First-principles data

hexagonal gallium nitride, (10-10)-plane biaxial strain: +1.6% by HSE06@PBE -> calculated band gap 2.63 eV [expt.: unstrained GaN (2H, P63mc): band gap 3.39 eV (direct)]
WN2 (tungsten dinitride) [Fd-3m, No. 227] by PBEsol -> me* 0.14 m_e